Calculated properties

DFT (r2SCAN) gives a Ga atom (bonded to 4 O; 3.51 Å from the defect) at interstitial H (charge -1; as H on metal; nearest metals Zn at 1.6 Å, Zn at 1.7 Å, Ga at 2.5 Å, Ga at 2.8 Å and In at 3.5 Å) in InGaZnO4 with an amorphous structure (remark: not checked against measurements; a learned potential made the glass; usually not the lowest form at this charge; includes a lasting rearrangement of the glass; without the cell's charged background, about 0.2 eV higher per unit of positive charge; with the core hole its sign may differ) an initial-state contribution to the Ga 1s binding energy shift from the average over Ga atoms in the defect-free film of -0.07 eV and a ΔEB(Ga 1s, initial state) with respect to the same site in the defect-free cell of -0.07 eV.